Simulation summary

thermal ALD of Mo on Mo(111) from MoCp(CO)2(NO), then N2H4, doses: 10 Pa for 2 s then 100 Pa for 10 s, with 5 s purges
functional: a mean-field microkinetic model on rev-vdW-DF2 (worse than guessing on published processes)
remark: this model missed its lab check; the precursor already loosens a ligand as it lands; the model has no sink for the precursor's carbon, so any that stays limits growth; saturation is unsure, as dense layers rebuild the surface; no growth of Mo, with solid MoC favoured; that may be false, as this functional puts deposition too far uphill
net Mo loading per cycle at T = 300 °C: 0.00 atoms/nm²

thermal ALD process for Mo3Si with MoOCl4 as the first precursor and SiH2I2 as the second reactant on Si-terminated Mo3Si(110), doses: 10 Pa for 2 s then 100 Pa for 10 s, with 5 s purges
functional: a mean-field microkinetic model on optB88-vdW//rev-vdW-DF2 (worse than guessing on published processes)
remark: this model missed its lab check; some by-products' volatility is assumed; saturation is unsure, as dense layers rebuild the surface; self-limited growth, off the film's composition; the amount may depend on the film's assumed reach; not yet steady
net Mo loading per cycle at T = 400 °C: 1.6 atoms/nm²
net Si loading per cycle at T = 400 °C: 3.3 atoms/nm²

thermal ALD of MoSi2 on Si-terminated hexagonal MoSi2(10-11) from MoOCl4, then Si2Cl6, then H2, doses: 10 Pa for 2 s then 100 Pa for 10 s then 100 Pa for 10 s, with 5 s purges
functional: a mean-field microkinetic model on optB88-vdW//rev-vdW-DF2 (worse than guessing on published processes)
remark: this model missed its lab check; some by-products' volatility is assumed; saturation is unsure, as dense layers rebuild the surface; etching; that may be false, as this functional puts deposition too far uphill
net Mo loading per cycle at T = 300 °C: -1.4 atoms/nm²
net Si loading per cycle at T = 300 °C: -2.8 atoms/nm²
net Mo loading per cycle at T = 400 °C: -0.32 atoms/nm²
net Si loading per cycle at T = 400 °C: -0.65 atoms/nm²